Calculated properties

4H-SiC in P63mc, Zn on Si's site, 4H polytype, hexagonal (h) Si site, neutral, 2 unpaired electrons, 1e20 defects/cm³, averaged over directions by PBEsol (partly with r2SCAN force constants) + T-matrix and Boltzmann transport (remark: the same calculation in r2SCAN missed its lab check; leaves out scattering by the defect's spin or reorientation; rough, as its electronic state depends on the k-points; sensitive to a small gap between the defect's levels) => reduction of the lattice thermal conductivity at 300 K 61 %, added thermal resistivity at 300 K 3.7 m K/kW